formula	space group	system	method	remark	result
BaIr2In5(010) slab	Immm	11.8 Å slab	DFT-LDA	doubtful: it includes the strain energy of another functional's geometry	surface energy σ 1.07 J/m²
Li8Pb3	C2/m	-	GGA-PBEsol	-	average DOS within approximately ±0.4 eV of the Fermi level 0.228 states/eV per atom